| Compound | Symmetry | Case | Theory | Remark | Highest optical phonon frequency at Γ [cm⁻¹] |
|---|---|---|---|---|---|
| Pd3CuNi2In6 | R-3 | - | GGA-PBEsol | without LO-TO splitting | 220 |
| Cu2GaZn3 | P-4m2 | - | HSE | without LO-TO splitting | 212 |
| C15 TiCo2 | Fd-3m | +3.6% shear strain between [001] and [110] | r²SCAN | without LO-TO splitting | 387 |
| ScGaAl2N4 | Cmmm | +0.75% uniaxial strain along [100] | PET-OMAD-S (machine-learned potential) | without LO-TO splitting | 733 |
| Ga3Al2AsSb4 | Imm2 | - | r²SCAN | without LO-TO splitting | 346 |
| Hf2SnS2Se4 | P3m1 | -3% biaxial strain in the (0001) plane | r2SCAN+D3(BJ) | without LO-TO splitting | 351 |
| Mo2SSe2Te | Pm | -1% biaxial strain in the (001) plane | SevenNet-l3i5+D3(BJ) (machine-learned potential) | without LO-TO splitting | 378 |
| Zn4Sn3GeN8 | P1 | at 15 GPa | GGA-PBEsol | without LO-TO splitting | 759 |